Calculated properties

crystal, system, theory, remark, ²⁹Si A-tensor principal component of least magnitude [MHz], middle principal silicon-29 HFC value by magnitude [MHz], largest-magnitude principal value of the ²⁹Si hyperfine tensor [MHz]
diamond cubic Si, "(Te_{Si} + V_{Si}) complex, charge +1, spin 1/2, about Cs symmetry, nucleus: Si with 3 Si at 2.35 to 2.48 Å, 3.7 Å from the atom with the most spin, mean of 2 alike", HSE, the isotropic part lacks core polarization, -24.3, -25.7, -31.0